Formula & Space group & Method & Remark & Energy of mixing from HfO2 and TiO2 in the P42/nmc structure [meV/atom] \\
\hline
tetragonal Hf$_{3}$TiO$_{8}$ & I$\bar{4}$2m & GGA-PBE & doubtful: it includes the strain energy of another functional's geometry & -31.84 \\
tetragonal hafnium titanate & I4$_{1}$/a & r²SCAN & doubtful: the cell and its end members may not have kept one structure & -60.15 \\
tetragonal HfTi$_{3}$O$_{8}$ & I$\bar{4}$2m & WC & doubtful: it includes the strain energy of another functional's geometry & -10.84 \\